DFT results

pristine Cu(111), bis(ethylcyclopentadienyl)ruthenium adsorbed on a full inhibitor layer of pyrrole (bound by pyrrole → C4H4N* + ½ H2; 4.0 per nm²), less one molecule per cell,, A = 1.48 nm², P = 10 Pa by transition-state theory on r2SCAN+rVV10 (remark: not checked against measurements; with estimated vibrations) => lg θ_eq for molecular adsorption at 250 °C, with no reactions considered -4.5
amorphous HfO2 with 6.7 OH/nm², reaction O-H* + Hf(NMe2)4 → O-Hf(NMe2)3* + HNMe2 (Hf(NMe2)4 = tetrakis(dimethylamido)hafnium) at a full inhibitor layer of trimethoxy(propyl)silane (bound by Si(nPr)(OMe)3 + H* → SiC5H13O2* + CH4O; 2.5 per nm²), less one molecule per cell,, 1.19 nm² periodic slab model by r2SCAN+rVV10 (remark: one patch of a glass that a learned potential made) => partial charge of the reacting H atom at the transition state from Bader analysis 0.63 e, partial charge of the reacting Hf atom at the transition state from Bader analysis 2.48 e, partial charge of the reacting N atom at the transition state from Bader analysis -1.24 e
HCl on H-terminated Si(111), all top-layer Si dangling bonds capped by H, non-dissociative adsorption, θ = 0.87 nm⁻² by RPBE-D3//r2SCAN+rVV10 (remark: not checked against measurements) => electronic adsorption energy ΔE_ads, exothermic negative -0.14 eV
Σ9 (111)/(-1-15)[1-10] asymmetric tilt grain boundary in diamond-cubic C by DFT-r2SCAN (remark: not checked against measurements; the boundary was relaxed in a higher electronic state) => specific grain boundary energy 3.309 J m⁻², grain boundary expansion (excess volume per unit area) 0.29 Å
planar-constrained layered hexagonal phase of Al0.75Sc0.25N with 2.08% of the cations replaced by Zn and 2.08% of the anions by O, relaxed lattice parameters and positions (zero stress), one Al35Sc12ZnN47O SQS, no configurational averaging by r2SCAN+rVV10 (remark: the same calculation in HSE06 missed its lab check) => calculated energy gap (counting any defect levels) 2.20 eV
hydrogen–hafnium neutral-atom pair in isolation, most stable electronic state found, E = 0 for the dissociated atoms by scalar-relativistic r2SCAN (remark: not checked against measurements) => interaction energy ΔE_int at 0.07 Å 7912.7 eV, interaction energy ΔE_int at 0.1 Å 4514.0 eV, interaction energy ΔE_int at 0.125 Å 3098.9 eV, interaction energy ΔE_int at 0.15 Å 2229.7 eV, interaction energy ΔE_int at 0.2 Å 1247.2 eV, interaction energy ΔE_int at 0.25 Å 754.0 eV
lithium–xenon neutral-atom pair in isolation, most stable electronic state found, E = 0 for the dissociated atoms by scalar-relativistic Hartree-Fock (remark: not checked against measurements) => interaction energy ΔE_int at 0.35 Å 954.6 eV, interaction energy ΔE_int at 0.4 Å 693.9 eV, interaction energy ΔE_int at 0.45 Å 521.8 eV, interaction energy ΔE_int at 0.5 Å 401.1 eV, interaction energy ΔE_int at 0.6 Å 244.3 eV, interaction energy ΔE_int at 0.7 Å 153.1 eV
a 2-atom Pd cluster on α-cristobalite SiO2(101) with 4.9 single silanols per nm², lowest heaped or upright form by r2SCAN+rVV10 => min. d(Pd–Pd), intracluster 2.45 Å, shortest interatomic distance to H in the surface 2.21 Å, net atomic charge summed over the cluster, Bader method 0.07 e, Hirshfeld-partitioned net spin moment on the supported cluster 1.7 μ_B, adhesion energy relative to the free cluster frozen in its supported geometry (positive = bound) 1.04 eV